At the PBEsol on HSE06 geometries level, a complex of substitutional O on the N site and substitutional O on the N site in 2H-AlN (charge -1, spin 1/2, about C1 symmetry, nucleus: Al with 3 N at 1.94 to 1.98 Å and 1 Al at 2.54 Å, 3.0 Å from the atom with the most spin) (remark: this charge is never the stable one; the isotropic part lacks core polarization) shows a ²⁷Al Fermi contact coupling A_iso of -31.7 MHz and a ²⁷Al anisotropic hyperfine constant b (A∥ = a + 2b) of 10.4 MHz.
At the DD-PBE0 on HSE06 geometries level, a complex of substitutional C on the Al site and substitutional Ga on the Al site in corundum (Al2O3) (charge +2, spin 1/2, about C1 symmetry, nucleus: Al with 5 O at 1.80 to 1.94 Å, 1.88 Å from the atom with the most spin) (remark: the isotropic part lacks core polarization) shows a ²⁷Al Fermi contact coupling A_iso of -19.9 MHz and a ²⁷Al anisotropic hyperfine constant b (A∥ = a + 2b) of 1.09 MHz.